Calculated properties

thermal ALD of TiAl on Al-terminated γ-TiAl(110) from TiBr4, then AlH(CH3)2, doses: 10 Pa for 2 s then 100 Pa for 10 s, with 5 s purges by a mean-field microkinetic model on RPBE//rev-vdW-DF2 (worse than guessing on published processes) (remark: this model missed its lab check; some by-products' volatility is assumed; saturation is unsure, as dense layers rebuild the surface; etching, with solid TiH2 favoured; that may be false, as this functional puts deposition too far uphill; the amount may depend on the film's assumed reach; etching may be this functional's error) → net Al loading per cycle at T = 200 °C -4.2 atoms/nm², net Ti loading per cycle at T = 200 °C -4.2 atoms/nm²
thermal ALD of Al3Ta on Al-terminated Al3Ta(110) from Ta((CH3)3CN)(N(CH3)2)3, then Al(CH3)3, then H2, doses: 10 Pa for 2 s then 100 Pa for 10 s then 100 Pa for 10 s, with 5 s purges by a mean-field microkinetic model on optB88-vdW//rev-vdW-DF2 (worse than guessing on published processes) (remark: this model missed its lab check; growth from the precursor alone may be false; the model has no sink for the precursor's carbon, so any that stays limits growth; no growth of Al3Ta, with solid AlN favoured; that may be false, as this functional puts deposition too far uphill; not yet steady) → net Al loading per cycle at T = 300 °C 0.020 atoms/nm², net Ta loading per cycle at T = 300 °C 0.0066 atoms/nm²
thermal ALD process for RuAl with RuF5 as the first precursor and Al(C2H5)3 as the second reactant on Al-terminated RuAl(100), doses: 10 Pa for 2 s then 100 Pa for 10 s, with 5 s purges by a mean-field microkinetic model on rev-vdW-DF2 (worse than guessing on published processes) (remark: this model missed its lab check; saturation is unsure, as dense layers rebuild the surface; by-products leave only because the model's crowding weakens their binding; the cycles deposit an excess of the co-reactant's metal, off the film's composition; the amount may depend on the film's assumed reach; the co-reactant alone keeps depositing its own metal; the outcome rests on a by-product's vapour pressure, which is very unsure) → net Al loading per cycle at T = 400 °C 67000 atoms/nm², net Ru loading per cycle at T = 400 °C 5.9 atoms/nm²
thermal ALD of Al3Sc on Al/Sc-terminated Al3Sc(111) from Sc(Me-amd)Cp2, then Al(CH3)2Cl, then H2, doses: 10 Pa for 2 s then 100 Pa for 10 s then 100 Pa for 10 s, with 5 s purges, Me-amd: N,N'-dimethylacetamidinate by a mean-field microkinetic model on optB88-vdW//rev-vdW-DF2 (worse than guessing on published processes) (remark: this model missed its lab check; the model has no sink for the precursor's carbon, so any that stays limits growth; saturation is unsure, as dense layers rebuild the surface; the cycles deposit an excess of the co-reactant's metal, with solid AlN favoured; the co-reactant alone keeps depositing its own metal) → net Al loading per cycle at T = 400 °C 3.5 atoms/nm², net Sc loading per cycle at T = 400 °C 0.00 atoms/nm²
IrAl growth by thermal ALD from iridium acetylacetonate, Ir(acac)3, and then AlH(CH3)2 on IrAl(110) with Al/Ir termination, doses: 10 Pa for 2 s then 100 Pa for 10 s, with 5 s purges, acac: acetylacetonate by a mean-field microkinetic model on RPBE//rev-vdW-DF2 (worse than guessing on published processes) (remark: this model missed its lab check; the model has no sink for the precursor's carbon, so any that stays limits growth; the cycles deposit an excess of the co-reactant's metal, with solid C favoured; the co-reactant alone keeps depositing its own metal) → net Al loading per cycle at T = 400 °C 1.2 atoms/nm², net Ir loading per cycle at T = 400 °C 0.00 atoms/nm²
thermal atomic layer deposition of RhAl on the Al/Rh-terminated RhAl(110) surface with sequential RhF6 and Al(CH3CH(CH2)CH3)3 pulses, doses: 10 Pa for 2 s then 100 Pa for 10 s, with 5 s purges by a mean-field microkinetic model on RPBE//rev-vdW-DF2 (worse than guessing on published processes) (remark: this model missed its lab check; saturation is unsure, as dense layers rebuild the surface; no growth of RhAl, with solid RhF3 favoured; that may be false, as this functional puts deposition too far uphill) → net Al loading per cycle at T = 400 °C 0.00 atoms/nm², net Rh loading per cycle at T = 400 °C 0.00 atoms/nm²
thermal ALD of Al3Ti on Al-terminated Al3Ti(110) from Ti(CH3)2Cp2, then AlCl3, then H2, doses: 10 Pa for 2 s then 100 Pa for 10 s then 100 Pa for 10 s, with 5 s purges by a mean-field microkinetic model on rev-vdW-DF2 (worse than guessing on published processes) (remark: this model missed its lab check; the model has no sink for the precursor's carbon, so any that stays limits growth; saturation is unsure, as dense layers rebuild the surface; no growth of Al3Ti, with solid TiC favoured; that may be false, as this functional puts deposition too far uphill; not yet steady) → net Al loading per cycle at T = 200 °C -0.0064 atoms/nm², net Ti loading per cycle at T = 200 °C 0.00 atoms/nm²
thermal ALD of CuAl2 on Al-terminated θ-CuAl2(001) from Cu(hfac)2, then Al(CH3)3, then H2, doses: 10 Pa for 2 s then 100 Pa for 10 s then 100 Pa for 10 s, with 5 s purges, hfac: hexafluoroacetylacetonate by a mean-field microkinetic model on rev-vdW-DF2 (worse than guessing on published processes) (remark: this model missed its lab check; the precursor already loosens a ligand as it lands; the model has no sink for the precursor's carbon, so any that stays limits growth; saturation is unsure, as dense layers rebuild the surface; self-limited growth, off the film's composition, with solid C favoured; the cycles swing, perhaps falsely, and their mean is taken) → net Al loading per cycle at T = 400 °C 0.42 atoms/nm², net Cu loading per cycle at T = 400 °C 0.41 atoms/nm²
Ni(CO)4/purge/AlH3(N(CH3)3)/purge sequence for thermal NiAl ALD on Al/Ni-terminated NiAl(110), doses: 10 Pa for 2 s then 100 Pa for 10 s, with 5 s purges by a mean-field microkinetic model on optB88-vdW//rev-vdW-DF2 (worse than guessing on published processes) (remark: this model missed its lab check; growth from the precursor alone may be false; the model has no sink for the precursor's carbon, so any that stays limits growth; unlimited, CVD-like growth from an endless supply of gas, off the film's composition, with solid C favoured; the co-reactant alone keeps depositing its own metal) → net Al loading per cycle at T = 200 °C 1.3e+07 atoms/nm², net Ni loading per cycle at T = 200 °C 770 atoms/nm²
thermal ALD process for CoAl with Co(CH2CHCH2)(CO)3 as the first precursor and Al(CH3)3 as the second reactant on Al- and Co-co-terminated CoAl(110), doses: 10 Pa for 2 s then 100 Pa for 10 s, with 5 s purges by a mean-field microkinetic model on RPBE//rev-vdW-DF2 (worse than guessing on published processes) (remark: this model missed its lab check; growth from the precursor alone may be false; the model has no sink for the precursor's carbon, so any that stays limits growth; no growth of CoAl, with solid C favoured; that may be false, as this functional puts deposition too far uphill; the co-reactant alone keeps depositing its own metal; not yet steady) → net Al loading per cycle at T = 300 °C 0.27 atoms/nm², net Co loading per cycle at T = 300 °C 0.00 atoms/nm²